First-principles data

gas-phase reaction Fe(acac)3 + HF → FeF(acac)2 + Hacac, acac: acetylacetonato by ωB97M-V//PBE0-D3(BJ) (remark: not checked against measurements; a ground state's spin is unsure) => ΔG (298 K, 1 bar) -5 kJ/mol, ΔG (500 K, 1 bar) -18 kJ/mol, ΔG (700 K, 1 bar) -30 kJ/mol
gas-phase reaction MoCl4(NCMe)2 → MoCl4(NCMe) + MeCN, NCMe: acetonitrile by ωB97M-V//PBE0-D3(BJ) (remark: this method missed its lab check) => ΔG (298 K, 1 bar) 0.0 kJ/mol, ΔG (500 K, 1 bar) -33 kJ/mol, ΔG (700 K, 1 bar) -66 kJ/mol